Task: estimate the DD-PBE0 on HSE06 geometries result for Tc on Hf's site in monoclinic HfO2 in P21/c (charge +1, spin 1, about C1 symmetry, nucleus: Tc with 7 O at 1.93 to 2.15 Å, part of the defect and with the most spin).
Answer: spin-up minus spin-down electron count in the atom's Voronoi cell 1.596 electrons

Task: estimate the r²SCAN on HSE06 geometries result for a pair made of silicon-site titanium and silicon-site scandium (TiSi–ScSi) in 4H-SiC in P6₃mc, #186 (4H polytype, charge 0, spin 1/2, on the quasi-cubic site of Si and the quasi-cubic site of Si, about C1 symmetry, nucleus: Ti with 4 C at 1.93 to 2.02 Å, part of the defect, 5.13 Å from the atom with the most spin).
Answer: spin-up minus spin-down electron count in the atom's Voronoi cell -0.003 electrons